We ran r2SCAN meta-GGA on orthorhombic Er$_6$InGa$_2$ (space group Immm) and found that its shear modulus is 42 GPa and its Young's modulus is 101 GPa.
When monoclinic MgZr$_2$N$_3$ (space group C2/m) is calculated with r2SCAN meta-GGA, the shear modulus is 154 GPa and the Young's modulus is 375 GPa.